Q: What does HSE06, corrected for spin-orbit coupling give for SmBiW2O9 [Pnma] (remark: 4f levels left out)?
A: The computed band gap is 4.2 eV.

As measured, Tm2CdS4 (Fd-3m) has a = 11.1 Å (spinel).
Task: estimate the rVV10 result for Tm2CdS4 thiospinel.
Answer: lattice constant a 11.208 Å